Simulation summary

monoclinic La₂AuP₂O [C2/m], relaxed using the r2SCAN functional, b the shortest axis and a the longest by PBEsol + Boltzmann transport with a constant mean free path (remark: not checked against measurements; its Fermi surface is small, so slight doping could change this greatly; it has a gap, or nearly one, in some functional, so may be no metal) -> transverse orbital magnetoresistance Δρ/ρ (averaged over three axes, with field times mean free path at 100 T nm) 4.2 %, transverse orbital magnetoresistance Δρ/ρ (averaged over three axes, with field times mean free path at 1000 T nm) 150 %, longitudinal orbital magnetoresistance Δρ/ρ (averaged over three axes, with field times mean free path at 100 T nm) 1.3 %, longitudinal orbital magnetoresistance Δρ/ρ (averaged over three axes, with field times mean free path at 1000 T nm) 12 %
methyl-terminated OSG (SiCOH) with Me/Si = 1.0 (Si₂₂C₂₂O₃₃H₆₆ cell), one H2 molecule, at the minimum-energy site of one simulation cell, centre 2.7 Å from the closest atom of the guest-free glass, closest contact H···H = 2.54 Å by rev-vdW-DF2 on r2SCAN+rVV10 geometries (remark: not checked against measurements; the glass is a bond-switching model) -> solution energy (from the free gas, negative if bound) -0.11 eV
freestanding 6-cation-layer (001) slab cleaved from bulk C2/m β-Ga₂O₃, indexed using lattice parameters 12.2, 3.0 and 5.8 Å, 2×1 simulation cell, 1 H₂O per 37 Å² added to each of the two surfaces by LDA on r2SCAN+rVV10 geometries (remark: the same calculation in r2SCAN+rVV10 missed its lab check) -> surface energy (mean of both faces, relative to the crystal and free H2O at 0 K) 0.51 J/m², energy change from the bare film (per H2O taken up, negative if favorable) -2.755 eV
the gas-phase reaction [Li(OtBu)]2 → 2 Li(OtBu) by a collision-limit estimate on r2SCAN-D4//PBE0-D3(BJ) (remark: not checked against measurements) -> log10 of an upper bound on the high-pressure rate constant in s⁻¹ (200 °C) -8.9, log10 of an upper bound on the high-pressure rate constant in s⁻¹ (300 °C) -4.3, log10 of an upper bound on the high-pressure rate constant in s⁻¹ (400 °C) -1.1
clean m-HfO₂(001), surface Hf atom (bonded to 6 O; 0.8 Å below the adsorbate-free surface's top heavy atom) beside intact adsorbed acetic acid, surface coverage 0.95 nm⁻² by HSE06 ΔSCF on r2SCAN+rVV10 geometries (remark: its lab check passed, but had no case like this; the surface is metastable, as it has a lower form; at best metastable, as a reacted form is lower; a bond of the surface opens; less sure for a transition metal in a compound) -> core-level Hf 4f7/2 binding-energy shift (relative to the substrate's own line) 0.18 eV
Cu substituting for Al at the Σ3 (111)[1-10] symmetric tilt grain boundary in CsCl-type RhAl, one solute atom per 0.61 nm² by DFT-r2SCAN (remark: not checked against measurements; the fracture surfaces are metastable) -> Rice-Wang change in the work of separation per solute atom (negative if embrittling) (solute at its most stable site on either fracture surface) 0.61 eV, change in the work of separation per area (solute at its most stable site on either fracture surface) 0.16 J/m², free-surface segregation energy from a substitutional site in bulk RhAl (negative if bound) (solute at its most stable site on either fracture surface) 0.37 eV
W(CO)₅ + NH₃ → WH(NH₂)(CO)₅ (gas phase, oxidative addition) by PBE0-D3(BJ)//ωB97X-D3(BJ) (remark: the same calculation in ωB97M-V missed its lab check on activation energies) -> activation enthalpy at 298 K (from separated reactants, singlet path) 83.6 kJ/mol
the gas-phase ion-pair formation e⁻ + TaEtCl → TaEt⁺ (rearranged) + Cl⁻ + e⁻ by B2GP-PLYP-D3(BJ)//ωB97X-D3(BJ) (remark: not checked against measurements; a ground state's spin is unsure) -> thermochemical threshold energy at 0 K 8.30 eV